DFT-r2SCAN run on Fe5Pt3 (space group Cmmm) finished: states at the Fermi level = 0.55 per eV per atom
DFT-r2SCAN run on Ti6NbIn5 (space group Cmmm) finished: states at the Fermi level = 0.77 per eV per atom
DFT-r2SCAN run on rhombohedral Ba₂Pt₆GaAs (space group R3̄m, no. 166) finished: states at the Fermi level = 0.42 per eV per atom
r²SCAN+rVV10 run on orthorhombic LaIn₂Bi₂ (space group Cmcm, no. 63) finished: states at the Fermi level = 0.40 per eV per atom
r²SCAN+rVV10 run on monoclinic Sr₂CaAl₂Sb₄ (space group C2/m, no. 12) finished: states at the Fermi level = 0.025 per eV per atom
DFT-r2SCAN run on orthorhombic Y₂NiPt (space group Pmn2₁, no. 31) finished: states at the Fermi level = 0.66 per eV per atom
DFT-r2SCAN run on cubic MgNbCo₂ (space group Fm3̄m, no. 225) finished: states at the Fermi level = 0.35 per eV per atom
r²SCAN+rVV10 run on Pt5IrSe12 (space group C2/m) finished: states at the Fermi level = 0.22 per eV per atom
DFT-r2SCAN run on monoclinic Ti₂Nb₃Cu₂ (space group C2/m, no. 12) finished: states at the Fermi level = 0.92 per eV per atom
DFT-r2SCAN run on tetragonal PdPt₁₂Cu₃ (space group P4/mmm, no. 123) finished: states at the Fermi level = 0.83 per eV per atom
DFT-r2SCAN run on Ba4Pt2In3 (space group C2/m) finished: states at the Fermi level = 0.50 per eV per atom
DFT-r2SCAN run on tetragonal NbFeGe (space group P4/nmm, no. 129) finished: states at the Fermi level = 0.40 per eV per atom
DFT-r2SCAN run on cubic CuV₄S₈ (space group F4̄3m, no. 216) finished: states at the Fermi level = 0.67 per eV per atom
DFT-r2SCAN run on hexagonal Ti₄AlPN₂ (space group P6̄m2, no. 187) finished: states at the Fermi level = 0.32 per eV per atom
r²SCAN+rVV10 run on tetragonal La₅AlS₄ (space group I4/m, no. 87) finished: states at the Fermi level = 0.39 per eV per atom
DFT-r2SCAN run on Ca3Au4Ge4 (space group Immm) finished: states at the Fermi level = 0.42 per eV per atom
DFT-r2SCAN run on rhombohedral Mg₂Ni₃Sn₂ (space group R3m, no. 160) finished: states at the Fermi level = 0.49 per eV per atom
DFT-r2SCAN run on hexagonal Lu₅Ga₃ (space group P6₃/mcm, no. 193) finished: states at the Fermi level = 1.10 per eV per atom
DFT-r2SCAN run on orthorhombic NbWB₂ (space group Amm2, no. 38) finished: states at the Fermi level = 0.36 per eV per atom
DFT-r2SCAN run on tetragonal Ti₂TaPtN (space group P4/mmm, no. 123) finished: states at the Fermi level = 0.56 per eV per atom
DFT-r2SCAN run on tetragonal La₄Ru (space group I4₁/amd, no. 141) finished: states at the Fermi level = 1.03 per eV per atom
DFT-r2SCAN run on trigonal CoRhIr (space group P3m1, no. 156) finished: states at the Fermi level = 1.19 per eV per atom
DFT-r2SCAN run on orthorhombic Ta₂RhAu (space group Pmmm, no. 47) finished: states at the Fermi level = 0.63 per eV per atom
DFT-r2SCAN run on La2Ni3Ga5 (space group Ibam) finished: states at the Fermi level = 0.47 per eV per atom